Q: What does DFT (r2SCAN) give for PbZn3SSe3 (Pmm2) (remark: without LO-TO splitting)?
A: The top zone-centre optical mode is 283 cm^-1.

Q: What does PET-OMat-S (machine-learned potential) give for Na2InGaSe4 (I-4)?
A: The frequency of the lowest Γ-point optical mode (negative values denote imaginary frequencies) is 49.50 cm^-1.

Task: estimate the DFT (r2SCAN) result for BeCN2 (I-4m2) (uniaxial strain ε = +2% along [001]) (remark: without LO-TO splitting).
Answer: top zone-centre optical mode 2160 cm^-1

Q: What does PET-MAD-S 1.6 (machine-learned potential) give for In2Ga2Sb3As (P3m1) (+1.5% (0001) biaxial strain)?
A: The energy relative to the unstrained structure is 4.076 meV/atom and the mean in-plane stress (negative in compression) is 1.411 GPa.